Calculated properties

N vacancy with added O near the Si3N4/Si(001) interface, 2.1 Å from interface 1 on the amorphous Si3N4 side
functional: HISS
remark: one site in one model; a lower state of another sort isn't counted; not checked against measurements
E_bind of O (isolated-atom reference, positive = stable against loss of the atom), same charge +1 with and without the atom: 8.88 eV
E_bind (isolated O atom reference, EF = E_VBM(Si), > 0 if bound): 8.88 eV
dissociation energy to release a free O atom with the Fermi level at midgap of Si (positive if bound): 8.88 eV